Computed values

## Mg2PdAl intermetallic [P4/mmm]
DFT (PBEsol) results
density: 4.513 g/cm³
mean distance to the nearest neighbour: 2.863 Å
lattice constant a: 4.049 Å
lattice constant c: 4.084 Å
mean distance from the Mg site to its 12 nearest neighbours: 2.872 Å

## BiMgPb2Sb [Cmc2_1]
HSE06 hybrid DFT results
remark: doubtful: the gap is so narrow that the bands may be crossed or inverted
calculated band gap: 0.1 eV